Calculations on triclinic PdSr8Ba2 (space group P-1) with r2SCAN yield a formation energy of -0.14 eV per atom.

Calculations on Rb2MnNp2Te6 (space group C2/m) with r²SCAN+rVV10 yield a nearest neighbours (Mn–Te) of 2.90 Å, a nearest neighbours (Np–Te) of 3.08 Å and a nearest neighbours (Rb–Te) of 3.63 Å.

Calculations on the 121Sb Mössbauer spectrum of Au4BiSb3 (space group Pm-3m) with r2SCAN yield an isomer shift against InSb (Sb) of -2.18 mm/s, a quadrupole coupling (Sb) of 0.55 mm/s, a field gradient Vzz (Sb) of -1.26 ×10²¹ V/m² and a field gradient's asymmetry (Sb) of 0.00.

Calculations on orthorhombic AuCu5 (space group Amm2) with r2SCAN yield a formation energy of 0.02 eV per atom.